Simulation summary

* Pr2Pt2In (P4/mbm), interstitial H: r2SCAN meta-GGA (remark: 4f moments left out) binding energy of one added H atom 0.01 eV, volume that one added H atom takes up -0.2 Å³, change of the cell's net moment with one H atom added 0.00 μB
* Zn2PdO4 (Cmmm): HSE06 hybrid DFT computed least direct gap 3.42 eV, computed band gap with spin-orbit coupling 2.87 eV, density 6.39 g/cm³, energy above competing phases 79 meV/atom
* Ba3Ga2N4 (Pnna): TASK computed excess of the least direct gap over the band gap in TASK 0.14 eV
* BaH2S4 (P21): rev-vdW-DF2 computed band gap 1.44 eV
* trigonal NaLiSO4: r2SCAN meta-GGA electronic permittivity by r2SCAN 2.25
* Sc2NiGe6 (Cmmm), (110) surface plane, non-spin-polarized: r2SCAN meta-GGA surface energy 1.08 J/m²
* SnIrBr5 (C2/m): r2SCAN meta-GGA magnetic moment 0.00 μB per atom
* Ba3GeNb32O56 (Pm): r2SCAN meta-GGA density 6.29 g/cm³, energy above competing phases 18 meV/atom, cohesive energy 6.79 eV/atom
* Cs5HI4 (P4/m): HSE06 hybrid DFT computed least direct gap 4.23 eV
* Ba5Sb4Te3 (I4/mmm): r2SCAN+rVV10 volume 38.9 Å³ per atom
* BiMgTaO6 (P-42_1m): r2SCAN meta-GGA formation energy -2.25 eV per atom
* Na3Ca2Th3F18 (Im-3m): r2SCAN+rVV10 density 5.52 g/cm³, cohesive energy 5.64 eV/atom